{"formula": "Cu2SiSe4(101) surface", "sg": "I-42m", "case": "9.5 Å thick film", "xc": "hybrid DFT (HSE06)", "remark": "doubtful: it includes the strain energy of another functional's geometry", "surface energy [J/m2]": 0.2}
{"formula": "enargite-type Cu3SbS4", "xc": "DFT (LDA)", "density of states within about 0.4 eV of the Fermi level [states/eV per atom]": 0.267}